Calculated properties

The reaction Ru(EtCp)2 → C14H17Ru* + H* (by C-H scission, with the H going to the surface's N; Ru(EtCp)2 = bis(ethylcyclopentadienyl)ruthenium) on bare W₂N(001) isostructural with tetragonal β-Mo₂N (1.46 nm² cell, gas at 10 Pa) was studied in transition-state theory on optB88-vdW//r2SCAN+rVV10 (remark: r2SCAN+rVV10 missed its lab check on sticking probabilities; crowded by its periodic images; its electronic state is in doubt; the adsorbed molecule has a nearly broken bond; the product can fall back, so it assumes a further step that takes 1 s; the slab has a lower form; with estimated vibrations), where its log10 of the net rate per site in s⁻¹, ignoring competing reactions (150 °C) equals -12.6, its log10 of the net rate per site in s⁻¹, ignoring competing reactions (250 °C) equals -10.1, its log10 of the net rate per site in s⁻¹, ignoring competing reactions (350 °C) equals -8.4 and its log10 of the net rate per site in s⁻¹, ignoring competing reactions (450 °C) equals -7.2.
Within transition-state theory on ωB97M-V//r2SCAN+rVV10, the reaction Ru(tmm)(CO)3 → Ru(tmm)(CO)2* + CO (Ru(tmm)(CO)3 = tricarbonyl(trimethylenemethane)ruthenium) at a full inhibitor layer of aniline (bound by aniline → C6H6N* + H*; 2.7 per nm²), less one molecule per cell, on bare amorphous Al2O3 (1.11 nm² cell, gas at 10 Pa) (remark: not checked against measurements; an unconfirmed saddle; one patch of a glass that a learned potential made; with estimated vibrations) is found to have a log10 of the net rate per site in s⁻¹, ignoring competing reactions (150 °C) of -10.0, a log10 of the net rate per site in s⁻¹, ignoring competing reactions (250 °C) of -8.0 and a log10 of the net rate per site in s⁻¹, ignoring competing reactions (350 °C) of -6.6.
The reaction C2H5O* → C2H5* + O* at a full inhibitor layer of ethanol (bound by EtOH → C2H5O* + H*; 5.1 per nm²) on bare C54-phase TiSi₂(001) (1.57 nm² cell) was studied in transition-state theory on optB88-vdW//r2SCAN+rVV10 (remark: r2SCAN+rVV10 missed its lab check on layers' densities and losses; a lower path may exist; other bonds change too; the loss may only thin the layer; the product can fall back, so it assumes a further step that takes 1 s; the products may lie far above their lowest places; the slab has a lower form; with estimated vibrations), where its log10 of the net rate per site in s⁻¹, ignoring competing reactions (150 °C) equals -4.8, its log10 of the net rate per site in s⁻¹, ignoring competing reactions (250 °C) equals -1.4, its log10 of the net rate per site in s⁻¹, ignoring competing reactions (350 °C) equals -0.5 and its log10 of the net rate per site in s⁻¹, ignoring competing reactions (450 °C) equals -0.4.
Within transition-state theory on HSE06-D3(BJ)//r2SCAN+rVV10, the reaction O-H* + MoCl5 → O-MoCl4* + HCl at a full inhibitor layer of (dimethylamino)trimethylsilane (bound by SiMe3(NMe2) + H* → SiC3H9* + C2H7N; 2.5 per nm²) on (101) surface of α-cristobalite SiO₂ with 4.9 single Si-OH groups per nm² (1.63 nm² cell, gas at 10 Pa) (remark: not checked against measurements; with estimated vibrations) is found to have a log10 of the net rate per site in s⁻¹, ignoring competing reactions (250 °C) of -14.6, a log10 of the net rate per site in s⁻¹, ignoring competing reactions (400 °C) of -11.8 and a log10 of the net rate per site in s⁻¹, ignoring competing reactions (550 °C) of -10.0.